At the PBEsol+DMFT level, GaFe₂B₂ (No. 10) shows a highest long-lived on-site d-electron moment in the paramagnetic (PM) phase of 0.746 μB, a largest instantaneous d-shell magnetic moment of 1.819 μB and a quasiparticle mass enhancement factor m*/mb of 2.182.

According to PBEsol+DMFT, VCo3Al2 (P4/mmm) (+2.4% uniaxial strain along [001], other dimensions held) has a highest long-lived on-site d-electron moment in the paramagnetic (PM) phase of 0.453 μB, a largest instantaneous d-shell magnetic moment of 1.896 μB and a quasiparticle mass enhancement factor m*/mb of 1.662.

At the PBEsol+DMFT level, InAgTi₂ (No. 123) shows a highest long-lived on-site d-electron moment in the paramagnetic (PM) phase of 0.543 μB, a largest instantaneous d-shell magnetic moment of 1.735 μB and a quasiparticle mass enhancement factor m*/mb of 1.562.

At the PBEsol+DMFT level, Mn2AlGe (I4mm) (+1% uniaxial strain along [110]) shows a highest long-lived on-site d-electron moment in the paramagnetic (PM) phase of 0.427 μB, a largest instantaneous d-shell magnetic moment of 2.013 μB and a quasiparticle mass enhancement factor m*/mb of 1.559.

At the PBEsol+DMFT level, ZrRhPdAu (Pmmm) (-1.6% uniaxial strain along [010]) shows a highest long-lived on-site d-electron moment in the paramagnetic (PM) phase of 0.013 μB, a largest instantaneous d-shell magnetic moment of 1.175 μB and a quasiparticle mass enhancement factor m*/mb of 1.017.

According to PBEsol+DMFT, HfVS₄ (No. 187) has a highest long-lived on-site d-electron moment in the paramagnetic (PM) phase of 0.614 μB, a largest instantaneous d-shell magnetic moment of 1.840 μB and a quasiparticle mass enhancement factor m*/mb of 1.623.

At the PBEsol+DMFT level, Al₃In₂PdY₃ (No. 189) shows a highest long-lived on-site d-electron moment in the paramagnetic (PM) phase of 0.020 μB, a largest instantaneous d-shell magnetic moment of 0.762 μB and a quasiparticle mass enhancement factor m*/mb of 1.002.

According to PBEsol+DMFT, NiMg₂ (No. 140) has a highest long-lived on-site d-electron moment in the paramagnetic (PM) phase of 0.021 μB, a largest instantaneous d-shell magnetic moment of 0.833 μB and a quasiparticle mass enhancement factor m*/mb of 1.088.

According to PBEsol+DMFT, Co₄TiZr₃Si₄ (No. 107) has a highest long-lived on-site d-electron moment in the paramagnetic (PM) phase of 0.208 μB, a largest instantaneous d-shell magnetic moment of 1.616 μB and a quasiparticle mass enhancement factor m*/mb of 1.199.

According to PBEsol+DMFT, Mo₂Sn₂CGe₃ (No. 25) has a highest long-lived on-site d-electron moment in the paramagnetic (PM) phase of 0.406 μB, a largest instantaneous d-shell magnetic moment of 1.869 μB and a quasiparticle mass enhancement factor m*/mb of 1.182.

According to PBEsol+DMFT, VOCl (C2/m) has a highest long-lived on-site d-electron moment in the paramagnetic (PM) phase of 1.971 μB and a largest instantaneous d-shell magnetic moment of 2.184 μB.

According to PBEsol+DMFT, ScFeO3 (R-3c) has a highest long-lived on-site d-electron moment in the paramagnetic (PM) phase of 4.650 μB and a largest instantaneous d-shell magnetic moment of 4.682 μB.

At the PBEsol+DMFT level, Ag₂RuSc₃ (No. 123) shows a highest long-lived on-site d-electron moment in the paramagnetic (PM) phase of 0.019 μB, a largest instantaneous d-shell magnetic moment of 1.434 μB and a quasiparticle mass enhancement factor m*/mb of 1.011.

According to PBEsol+DMFT, Hf2PtNi (Amm2) has a highest long-lived on-site d-electron moment in the paramagnetic (PM) phase of 0.021 μB, a largest instantaneous d-shell magnetic moment of 1.046 μB and a quasiparticle mass enhancement factor m*/mb of 1.042.

At the PBEsol+DMFT level, V₂ScB₆ (No. 191) shows a highest long-lived on-site d-electron moment in the paramagnetic (PM) phase of 0.147 μB, a largest instantaneous d-shell magnetic moment of 1.782 μB and a quasiparticle mass enhancement factor m*/mb of 1.192.

At the PBEsol+DMFT level, ZnCo₂Ba₂ (No. 166) shows a highest long-lived on-site d-electron moment in the paramagnetic (PM) phase of 0.546 μB, a largest instantaneous d-shell magnetic moment of 1.435 μB and a quasiparticle mass enhancement factor m*/mb of 1.894.